Simulation summary

BaAu2Se4 (I4_1/a, #88) by MACE-MPA-0 (machine-learned potential) (remark: doubtful: it relaxed to a cell whose proportions differ from the given one's by over 8%) => E_f -0.60 eV/atom
Ti3Ta5C4 (P3m1, #156) by r²SCAN => E_f -0.65 eV/atom